## theta-alumina (C2/m), F on the O site, charge 0, spin 1/2, on the O site with 3 Al at a mean 1.79 Å, about Cs symmetry, nucleus: Al with 1 F at 1.81 Å and 5 O at 1.82 to 2.00 Å, 3.51 Å from the atom with the most spin
PBEsol on HSE06 geometries results
remark: this charge is never the stable one
aluminum-27 nuclear quadrupole coupling eQV_zz/h: 4.18 MHz
∫(ρ↑ − ρ↓) dV over the atom's Voronoi cell: 0.011 electrons

## periodic bulk crystal of BaF2 (Fm-3m), etch reaction BaF2(s) + CH4(g) → BaF(CH3)(g) + HF(g)
r2SCAN+rVV10 results
overall reaction energy, normalized per atom removed: 6.96 eV

## Sn(OtBu)4 adsorbed on α-cristobalite SiO2(101) with 4.9 single silanols per nm², molecular adsorption, coverage 0.61 nm⁻²
ωB97M-V//r2SCAN+rVV10 results
remark: the same calculation in r2SCAN+rVV10 missed its lab check
E_slab+ads − E_slab − E_ads,free: -1.27 eV

## magnesium oxide (Fm-3m), Sb on the Mg site, charge state +3, free-carrier scattering neglected, defect concentration 1 × 10²⁰ cm⁻³
HSE06 (partly with r2SCAN force constants) + T-matrix and Boltzmann transport results
remark: the same calculation in r2SCAN missed its lab check on dopants that give free carriers; the defect's scattering is probably a little low
average defect scattering rate of 2 THz phonons from the force-constant difference alone: 0.79 ns⁻¹
average defect scattering rate of 3 THz phonons from the force-constant difference alone: 3.5 ns⁻¹
average defect scattering rate of 4 THz phonons from the force-constant difference alone: 7.9 ns⁻¹
average defect scattering rate of 6 THz phonons from the force-constant difference alone: 67 ns⁻¹
average defect scattering rate of 8 THz phonons from the force-constant difference alone: 140 ns⁻¹
average defect scattering rate of 12 THz phonons from the force-constant difference alone: 230 ns⁻¹

## amorphous phase of InGaZnO4 (270 K/ps quench), In atom (bonded to 5 O; 3.43 Å from the defect) at interstitial H (charge +1; as a hydroxyl; nearest metals In at 2.7 Å, Zn at 2.8 Å, In at 2.8 Å, In at 3.1 Å and In at 3.1 Å)
LAK on r2SCAN geometries results
remark: such values missed their lab check, which had only other elements; a learned potential made the glass; includes a lasting rearrangement of the glass
¹¹⁵In NQCC (C_Q): 308 MHz

## CH3C(O)CHCCH2 adsorbed on the Mo(321) surface
rev-vdW-DF2 results
remark: this method missed its lab check
chemisorption or physisorption energy (negative if bound): -4.66 eV
formation energy referenced to gas-phase CH4, H2O and H2: 2.61 eV

## platinum incorporated at one Al lattice site 5.8 Å beneath the RuAl(100) surface (Al-terminated)
rev-vdW-DF2 results
z(Pt) − z(top atoms of clean surface): -5.77 Å
Pt displacement from the ideal lattice site: 0.03 Å
r(Pt–nearest Ru): 2.61 Å
r(Pt–nearest Al): 2.97 Å
Bader effective charge of Pt: -0.58 e
maximum host-atom displacement Δr_max: 0.07 Å

## GeO2 glass, reaction Ge-O + HF → Ge-F + H-O of one molecule with one Ge-O bond, at one 1.76 Å bond picked as typical, with the attacked Ge bonded to O at 1.75, O at 1.76, O at 1.77 and O at 1.77 Å, and the leaving O to 2 Ge at an angle of 126° to the bond
r2SCAN+rVV10 results
remark: barely checked against measurements; a learned potential made the glass; probably about 0.2 eV too low, to judge by coupled cluster on molecules; the attacked bond doesn't fully break
transition-state energy relative to the gas-phase molecule and pristine glass: 0.39 eV
energy barrier relative to the most stable pre-reaction complex at the bond: 1.01 eV

## aluminum nitride (P63mc), recoil event initiated on the aluminum sublattice, wurtzite, coordinated by 4 N, 192-atom supercell at 0 K, recoil direction about 3° from [11-20] and 33° from the direction to a bonded neighbor, impact parameter 0.2 Å with the Al atom 3.1 Å ahead, single trajectory at a recoil energy of 61.6 eV
r2SCAN molecular dynamics results
ΔE_pot at 3.22 fs (relative to the pristine crystal): 6.49 eV
ΔE_pot at 4.87 fs (relative to the pristine crystal): 13.13 eV
ΔE_pot at 7.24 fs (relative to the pristine crystal): 15.35 eV
ΔE_pot at 10.62 fs (relative to the pristine crystal): 23.99 eV
ΔE_pot at 16.82 fs (relative to the pristine crystal): 26.06 eV
ΔE_pot at 24.48 fs (relative to the pristine crystal): 28.03 eV

## non-polar orthorhombic (Pbcn) HfO2 with In on 3.12% of the cation sites and Nb on 3.12% of the cation sites, stress-free, one quasi-random Hf30InNbO64 cell
r2SCAN+rVV10 results
remark: not checked against measurements
shortest pseudocubic lattice parameter: 4.898 Å
intermediate edge length of the pseudocubic cell: 5.203 Å
largest pseudocubic lattice parameter: 5.717 Å

## Ru(10-10) surface carrying 17.4 adsorbed oxygen atoms per nm², with no termination before adsorption, 0.92 nm² surface cell
r2SCAN+rVV10 results
remark: a rebuilt layer, which a real surface needn't reach; from a provisional projection; r2SCAN+rVV10's magnetism here may be an artefact
⟨ICOHP⟩ of intact Ru–Ru back bonds, before modification, surface Ru sites taking up 1 added O: -1.50 eV
bond-averaged ICOHP for intact back bonds from surface Ru with 1 added O to neighboring Ru, after modification: -1.44 eV

## bare TiN (100) substrate, O atom (bonded to C, and to Ti of the surface; O-C 1.18 Å, O-surface Ti 2.25 Å; one of 2 alike) of intact adsorbed tricarbonyl(1,3-cyclohexadiene)ruthenium, 0.86 nm⁻² coverage
PBEsol ΔSCF on r2SCAN+rVV10 geometries results
remark: its lab check passed, but had no case like this
binding energy Eb of the oxygen 1s level with respect to the Fermi energy after calibration to one experimental line: 533.31 eV

## TaFeP (Pnma), relaxed using the r2SCAN functional, b the shortest axis and c the longest
HSE06 + Boltzmann transport with a constant mean free path results
remark: the same calculation in r2SCAN missed its lab check
apparent charge-carrier density from the modulus of the mean Hall constant at 295 K: 3.48 ×10²² cm⁻³
Hall mobility per nm of mean free path at 295 K: 0.474 cm²/Vs

## reaction RhCl(PF3)2* + Si* → Rh(PF3)2* + SiCl* on Si-terminated MnP-type RhSi(011) (axes b < a < c)
harmonic transition-state theory on rev-vdW-DF2 results
remark: this method missed its lab check on barriers
log10 of the site-normalized backward rate constant in s⁻¹ at unit coverages, 300 °C: 7.5

## fcc Rh Σ7(321)[-111] symmetric tilt GB with Co solute, substitutional solute on the Rh site, 1.23 atoms nm⁻²
DFT (LDA) results
moment on the Co solute atom: 1.25 μ_B

## an isolated pair of neutral Mn and In atoms, lowest electronic state found, head-on collision, by centre-of-mass energy
scalar-relativistic MP2 results
remark: not checked against measurements
minimum interatomic separation R_min in a collision at 1 eV: 2.269 Å
minimum interatomic separation R_min in a collision at 3 eV: 2.015 Å
minimum interatomic separation R_min in a collision at 10 eV: 1.691 Å
minimum interatomic separation R_min in a collision at 100 eV: 1.099 Å
minimum interatomic separation R_min in a collision at 300 eV: 0.839 Å
minimum interatomic separation R_min in a collision at 1000 eV: 0.610 Å